DFT results

Calculations on Ge2 Mg2 N3 P1 in C2 with hybrid DFT (HSE06) (remark: doubtful: it includes the strain energy of another functional's geometry) yield an energy of mixing from MgGeP2 and MgGeN2 in the I-42d structure of 143.5 meV/atom.